Crystal, Symmetry, Case, Theory, Remark, Result
Ag2SnSSe2, Cmc21, "(010) surface, 10.9 Å film", HSE06, -, conduction band minimum below the vacuum level 4.55 eV
wurtzite-stannite Cu2MgSe4Si, -, "antimony replacing silicon (SbSi), 1 in every 4 substituted", LDA, doubtful, net μ_spin per cell 0.005 μB; max. atomic spin moment ms 0.001 μB
NbO6Pb2Zr, "R3m, No. 160", "gold replacing lead (AuPb) (site 1 of 2), 1 in every 8 substituted", r2SCAN, -, cell parameter a 5.830 Å; lattice parameter c 14.20 Å; mean distance between the dopant and its 3 nearest neighbours 2.853 Å; ΔV_atom/V_atom -1.079 %
BaCaAs2, P-6m2, -, PBEsol, -, elastic stiffness constant C44 28.75 GPa; Poisson's ratio (Voigt–Reuss–Hill average) 0.261; polycrystalline longitudinal sound velocity 4.129 km/s; isotropic aggregate VS 2.347 km/s; Debye temperature from elastic wave velocities 248.7 K
As7PZn4, "P1, No. 1", -, r2SCAN, -, electron effective mass m* 0.48 m0
KOTl (010), "C2/m, No. 12", thickness t = 3.6 Å, PBEsol, -, surface energy 0.33 J/m²
BaCa4Pb3Te8, "I4/mmm, No. 139", -, r2SCAN, -, electron effective mass m* 0.15 m0
CoCuRu, "P-3m1, No. 164", -, PBEsol, -, mean density of states in a window of roughly ±0.2 eV centred on EF 1.102 states/eV per atom; spin polarization near the Fermi level -10.80 %; G_Hill 103.3 GPa; Hill Young's modulus EH 269.9 GPa; elastic stiffness constant C11 414.6 GPa; elastic stiffness constant C12 183.1 GPa
V3W5, "P4/mmm, No. 123", "neutral tungsten monovacancy (v_{W}) (next to 5 V and 9 W), 32 atoms/cell", optPBE-vdW, -, mean density of states in a window of roughly ±0.4 eV centred on EF 0.742 states/eV per atom
Ba2Bi3O2Sr4, "I4/mmm, No. 139", -, MACE-MPA-0 (machine-learned potential), without LO-TO splitting, top zone-centre optical mode 301 cm^-1
Ir7W, "Fm-3m, No. 225", -, PBEsol, -, mean density of states in a window of roughly ±0.4 eV centred on EF 0.709 states/eV per atom
AsBi3S6, "Cmc2_1, No. 36", -, HSE06, -, ΔHf -0.23 eV/atom
FePt6, "Immm, No. 71", -, EAM (force field), -, Debye temperature from elastic wave velocities 254.7 K
AgHfTa (001), "P4/nmm, No. 129", thickness t = 9.6 Å, PBEsol, -, electron work function 4.25 eV
Ag7Cu2In3, "Pm, No. 6", -, HSE06, -, mean density of states in a window of roughly ±0.4 eV centred on EF 0.248 states/eV per atom
ReS4Se4W3, "Pmm2, No. 25", "neutral antisite selenium on the tungsten sublattice (SeW) (site 1 of 3), 24-site supercell, all Δμ = 0 relative to the elemental phases", r²SCAN+rVV10, -, formation enthalpy 5.34 eV
Nb3Si2 (100), "P4/mbm, No. 127", thickness t = 6.7 Å, PBEsol, -, electron work function 4.37 eV
Sr3Au2Ga4, C2/m, -, PBEsol, without LO-TO splitting, top zone-centre optical mode 187 cm^-1
In3Ga4PAs6, Cm, "Si substituting for Ga (site 3 of 4), 1 in 12", r2SCAN, doubtful, energy of substitution 1.53 eV
Hg2CuTi-type CoGaMn2 (110), -, thickness t = 8.0 Å, HISS, -, total magnetic moment per atom 2.32 Bohr magnetons per atom
Bi8Rh3Y4, "P-4m2, No. 115", "neutral antisite yttrium on the rhodium sublattice (YRh) (site 2 of 3), 30-site supercell, all Δμ = 0 relative to the elemental phases", r²SCAN+SOC, doubtful: it includes the strain energy of another functional's geometry, formation enthalpy 0.53 eV
GaMgSc (10-10), "P-62m, No. 189", thickness t = 12.0 Å, r2SCAN, -, theoretical electronic band gap 0.00 eV
Ca5Se4Te (001), "I4/m, No. 87", thickness t = 9.0 Å, HSE06, -, surface energy 0.36 J/m²
AuLa2Si2Zn (11-20), "P-6m2, No. 187", thickness t = 10.6 Å, PBEsol, -, surface energy 1.35 J/m²
Pu4S3Se, "Pm-3m, No. 221", "neutral plutonium monovacancy (VPu) (next to 6 S), 32-site supercell, all Δμ = 0 relative to the elemental phases", PBEsol, doubtful, formation enthalpy 2.81 eV
Ba3Os2P6Rh3Ru, "F222, No. 22", -, r²SCAN+SOC, -, atomic volume 20.0 Å3/atom
W, -, -, v2-sregTM, -, mean density of states in a window of roughly ±0.4 eV centred on EF 0.448 states/eV per atom
RuSn (110), "Pm-3m, No. 221", thickness t = 9.0 Å, HSE06, "doubtful: the k-mesh, or the interpolation on it, may be too coarse", electron work function 4.64 eV
O2Sb3Sr6 (101), "I4/mmm, No. 139", thickness t = 14.6 Å, PBEsol, -, electron work function 3.06 eV
Ca5GaGe2, "I4/mcm, No. 140", "neutral gallium monovacancy (VGa), 32 atoms/cell", PBEsol, -, mean density of states in a window of roughly ±0.4 eV centred on EF 0.602 states/eV per atom
AlBa3O8SSb2, "Cm, No. 8", mid pair, r²SCAN+SOC, -, mean density of states in a window of roughly ±0.4 eV centred on EF 0.090 states/eV per atom
PtS2Se2Ta, "P3m1, No. 156", "neutral antisite platinum on the tantalum sublattice (PtTa), 24 atoms/cell", rVV10, -, mean density of states in a window of roughly ±0.4 eV centred on EF 0.322 states/eV per atom